Computed values

Calculations on SiF2 adsorbed on Mo(321) with r2SCAN+rVV10//rev-vdW-DF2 (remark: the same calculation in rev-vdW-DF2 missed its lab check on binding energies) yield a Gibbs free energy change on adsorption (harmonic) at 200 °C and 10 Pa of -2.24 eV, a Gibbs free energy change on adsorption (harmonic) at 300 °C and 10 Pa of -1.98 eV and a Gibbs free energy change on adsorption (harmonic) at 400 °C and 10 Pa of -1.73 eV.